compound & case & method & remark & result \\
\hline
baddeleyite-type HfO2 & Li_i defect, charge 0, spin 1/2, about C1 symmetry, nucleus: Hf with 7 O at 2.05 to 2.26 Å, 5.62 Å from the atom with the most spin & hybrid DFT (HSE06) & hardly checked against measurements for such a metal; this charge is never the stable one; the orbital term is left out, and may be large; the isotropic part lacks core polarization & ¹⁷⁷Hf Fermi contact hyperfine interaction 17.0 MHz; ¹⁷⁷Hf anisotropic hyperfine parameter b (A∥ = a + 2b) -0.42 MHz \\
free pair of neutral sodium and aluminum atoms & lowest-energy spin-unrestricted solution found & scalar-relativistic CCSD(T) & unlike r2SCAN's & net number of unpaired spins at a separation of 2.6 Å 0.00 \\
a-SiO2 with a surface OH coverage of 4.1 per nm² & reaction O-H* + MoCl5 → O-MoCl4* + HCl at a full inhibitor layer of ethanol (bound by EtOH + OH* → C2H5O* + H2O; 3.4 per nm²), at a gas pressure of 10 Pa, in a 1.45 nm² simulation cell & transition-state theory on HSE06-D3(BJ)//r2SCAN+rVV10 & not checked against measurements; one patch of a glass that a learned potential made; other bonds change too; the slab has a lower form; with estimated vibrations & log10 of the net turnover frequency in s⁻¹ at 250 °C, neglecting competing reactions -12.5; log10 of the net turnover frequency in s⁻¹ at 400 °C, neglecting competing reactions -9.8; log10 of the net turnover frequency in s⁻¹ at 550 °C, neglecting competing reactions -8.1 \\
SiClF(ads) → SiF(ads) + Cl(ads) on Si-terminated TaSi2(10-12) & - & harmonic transition-state theory on r2SCAN+rVV10//rev-vdW-DF2 & the same calculation in rev-vdW-DF2 missed its lab check on barriers; the saddle is mainly another motion than the bond's breaking & log10 of the forward rate constant in s⁻¹ at 200 °C 9.1; log10 of the forward rate constant in s⁻¹ at 300 °C 9.6; log10 of the forward rate constant in s⁻¹ at 400 °C 9.9; lg(k_rev/s⁻¹) at 300 °C, site-normalised, unit coverages 4.1 \\